| formula | symmetry | functional | density of electronic states at εF [per eV per atom] |
|---|---|---|---|
| Au2Ag4Sr | Cmmm | r2SCAN | 0.31 |
| AlSc2Y | Immm | r2SCAN | 1.03 |
| Ca2Os2I | P63/mmc | r2SCAN+rVV10 | 0.22 |
| Th2CH2 | P-3m1 | r2SCAN | 0.22 |